formula, symmetry, functional, result
B₂CCeRh₂, I4/mmm, DFT-r2SCAN, avg. Bader charge (Ce) 1.75 e; avg. Bader charge (Rh) -0.46 e; avg. Bader charge (B) 0.74 e; avg. Bader charge (C) -2.30 e
RbCr(C₂O₄)₂·2H₂O, C2/m, r2SCAN+U, avg. Bader charge (Rb) 0.92 e; avg. Bader charge (Cr) 1.94 e; avg. Bader charge (H) 0.66 e; avg. Bader charge (C) 1.73 e; avg. Bader charge (O) -1.24 e
CaPdSn4, P21/m, DFT-r2SCAN, avg. Bader charge (Ca) 1.39 e; avg. Bader charge (Pd) -0.85 e; avg. Bader charge (Sn) -0.13 e
Ag₂F₆NiZn, P-1, r2SCAN+U, avg. Bader charge (Ag) 0.80 e; avg. Bader charge (Zn) 1.53 e; avg. Bader charge (Ni) 1.50 e; avg. Bader charge (F) -0.77 e